First-principles data

| crystal | space group | case | method | remark | result |
|---|---|---|---|---|---|
| Mn2Ni4ZnGe | C2/m | +2.4% uniaxial strain along [001] | MACE-MPA-0 (machine-learned potential) | - | average volume per atom 12.2 Å³/atom |
| ordered VPtS0.5Se3.5 | P3m1 | - | r²SCAN+rVV10 | - | magnetization M 0.22 μB/atom |
| InGe2TaO6 | P4/mmm | - | MACE-MPA-0 (machine-learned potential) | without LO-TO splitting | highest Γ-point phonon frequency 773 1/cm |
| ordered Mg0.5Zn0.5O | R-3m | (0001) biaxial strain, ε = -4.5% | rigid-ion Morse (force field) | - | total energy per atom referenced to zero strain 48.89 meV/atom; mean in-plane stress σ∥ (positive = tensile) -20.23 GPa |
| RuCuAl4 | Cmmm | -1.5% biaxial strain in the (100) plane | optB88-vdW | - | average volume per atom 14.2 Å³/atom |
| Fe5Co2Pd2Ni | Amm2 | - | DFT (PBEsol) | - | formation energy per atom 0.05 eV per atom |
| ordered Sn0.25Ge0.25Si0.5O2 | P2/m | (001) biaxial strain, ε = -0.75% | DFT (LDA) | - | electron effective mass m* 0.33 m_0 |
| vanadium cobalt nickel silicide (V3Co4NiSi4) | Pm | - | WC | doubtful: it includes the strain energy of another functional's geometry | formation energy per atom -0.56 eV per atom |